{"formula": "C13H17BrCl2N2OPtS", "sg": "P-1, #2", "xc": "r2SCAN+rVV10", "V/N [Å3/atom]": 10.9}
{"formula": "Ti4VO8", "sg": "P1", "xc": "r2SCAN+U", "B/G ratio": 1.49, "longitudinal wave velocity [km s⁻¹]": 7.15, "transverse sound velocity [km s⁻¹]": 4.26, "average speed of sound [km s⁻¹]": 4.71, "T_Debye [K]": 622, "minimum lattice contribution to the thermal conductivity [W/(m·K)]": 1.7}
{"formula": "cesium lead vanadium iodide CsPb2VI8", "sg": "P-1, #2", "xc": "r2SCAN+U+rVV10", "centre of gravity of the occupied V 3d states with respect to the top of the valence band [eV]": -1.73, "5p orbital population per I atom (occupied states)": 5.3, "centre of gravity of the occupied I 5p states with respect to the top of the valence band [eV]": -1.60}
{"formula": "barium calcium chromium fluoride Ba2CaCr2F14", "sg": "P2/c, #13", "xc": "r2SCAN+U", "minimum Cr–F interatomic distance [Å]": 1.73, "minimum Ca–F interatomic distance [Å]": 2.13, "minimum Ba–F interatomic distance [Å]": 2.38}
{"formula": "Fe-Rh-Zn-Ga compound FeRh4Zn2Ga", "sg": "P4/mmm, #123", "xc": "r2SCAN", "imaginary part of the interband dielectric function at 3 eV": 15, "imaginary part of the interband dielectric function at 5 eV": 6.0}
{"formula": "Sc4CO2N", "sg": "I4/mmm", "xc": "r2SCAN", "ħω_p (intraband, unscreened) [eV]": 4.27, "lowest plasmon excitation energy [eV]": 13.30, "solar absorptivity of the opaque material [%]": 60, "visible light transmittance of a 10 nm film [%]": 59, "bandwidth of hyperbolic dispersion [eV]": 0.00, "average interband contribution to Im(ε) in the 800–2500 nm range": 4.0}
{"formula": "RbTlClF", "sg": "P3m1", "xc": "r2SCAN+rVV10 shifted to the HSE06 gap", "refractive index for 589 nm light polarised normal to the c axis": 1.86, "refractive index n_c at 589 nm": 1.87}
{"formula": "Pd2InSe3", "sg": "P-3m1", "xc": "r2SCAN", "minimum Pd–Se interatomic distance [Å]": 2.49, "minimum Pd–In interatomic distance [Å]": 2.86}
{"formula": "yttrium cobalt indium germanide Y2Co4InGe3", "sg": "P-4m2, #115", "xc": "r2SCAN", "formation enthalpy [eV atom⁻¹]": -0.37}
{"formula": "Zn2InAsO6", "sg": "C2/c, #15", "xc": "r2SCAN", "bulk modulus K [GPa]": 161}
{"formula": "La-Ir-Sn compound LaIrSn3", "sg": "I4mm, #107", "xc": "r2SCAN", "imaginary part of the interband dielectric function at 3 eV": 16, "imaginary part of the interband dielectric function at 5 eV": 8.5}
{"formula": "CsLi6IrO6", "sg": "R-3m", "xc": "r2SCAN", "in-plane (ab) hole effective mass [m0]": 9.6, "hole eff. mass (c direction) [m0]": 14}
{"formula": "lanthanum rhodium silicide La3Rh4Si4", "sg": "I-43m, #217", "xc": "r2SCAN", "minimum Rh–Si interatomic distance [Å]": 2.33, "minimum La–Si interatomic distance [Å]": 3.09}
{"formula": "rubidium lithium hafnium sulfide RbLiHfS3", "sg": "Cmcm, #63", "xc": "r2SCAN shifted to the HSE06 gap", "RI at 589 nm (along a)": 2.67, "refractive index at 589 nm for light polarized along b": 2.30, "refractive index n_c at 589 nm": 2.56}
{"formula": "Sc-In-Ga compound Sc6InGa5", "sg": "Immm, #71", "xc": "r2SCAN", "density of states at the Fermi level [per eV per atom]": 0.44}
{"formula": "Mn4P6N12S", "sg": "I-43m", "xc": "r2SCAN", "second-order elastic constant C11 [GPa]": 221, "second-order elastic constant C12 [GPa]": 119, "second-order elastic constant C44 [GPa]": 86.4}
{"formula": "lithium orthoplumbate (Li4PbO4)", "sg": "Cmcm, #63", "xc": "r2SCAN", "dE_g/dP [meV/GPa]": 10.6, "calculated dE_g/d ln V [eV]": -0.75, "calculated volume deformation potential of the minimum direct band gap [eV]": -0.75, "K [GPa]": 70.7}
{"formula": "Y2Sc2Ge2C", "sg": "I4/mmm, #139", "xc": "r2SCAN", "ρλ figure of merit along the worst transport axis [×10⁻¹⁶ Ω m²]": 264}
{"formula": "calcium diamide (Ca(NH2)2)", "sg": "P2_1/c, #14", "xc": "HSE06", "calculated direct gap E_g^dir [eV]": 4.37, "calculated electronic band gap E_g with SOC included [eV]": 4.19}
{"formula": "BaSrAuAs", "sg": "F-43m", "xc": "r2SCAN + spin-orbit coupling", "spin splitting ΔE_VB [meV]": 0.00, "valence-band spin-splitting coefficient α [eV Å]": 0.16, "SOC-induced conduction-band spin splitting [meV]": 1}
{"formula": "C10H8I3N2Sb", "sg": "P-1, #2", "xc": "r2SCAN+rVV10", "2p orbital population per N atom (occupied states)": 3.3, "centre of gravity of the occupied N 2p states with respect to the top of the valence band [eV]": -5.19, "1s orbital population per H atom (occupied states)": 0.7, "centre of gravity of the occupied H 1s states with respect to the top of the valence band [eV]": -6.62, "5s orbital population per Sb atom (occupied states)": 1.9, "centre of gravity of the occupied Sb 5s states with respect to the top of the valence band [eV]": -7.88}
{"formula": "magnesium iridium silicide MgIr2Si", "sg": "Cmcm, #63", "xc": "r2SCAN", "average interband contribution to Im(ε) in the 800–2500 nm range": 25}
{"formula": "sodium titanium vanadium telluride Na3Ti2VTe6", "sg": "C2/m, #12", "xc": "r2SCAN+rVV10", "magnetization M [Bohr magnetons per atom]": 0.33}
{"formula": "Li2PuO4", "sg": "Pnma", "xc": "r2SCAN", "m(Pu) [μB]": 1.89}